DFT results

* Al1 B6 Hf2 (space group P6/mmm): PET-OMat-S (machine-learned potential) frequency of the lowest Γ-point optical mode (negative values denote imaginary frequencies) 103.1 1/cm
* Cd2 Hg1 S1 Se2 (space group P3m1): PET-OMat-S (machine-learned potential) frequency of the lowest Γ-point optical mode (negative values denote imaginary frequencies) 25.47 1/cm